At the PBE level, Y$_2$ZrAs$_2$ in P4/mbm shows a formation energy from the elements of -1.1 eV per atom.
At the r2SCAN+U level, Li$_5$Fe$_3$O$_8$ in F222 shows a formation energy from the elements of -1.9 eV per atom.
According to r2SCAN, Hf$_2$Sn$_3$O$_{10}$ in C2/m has a formation energy from the elements of -2.5 eV per atom.
According to r2SCAN, SrAg$_4$As$_2$ in R$\bar{3}$m has a formation energy from the elements of -0.4 eV per atom.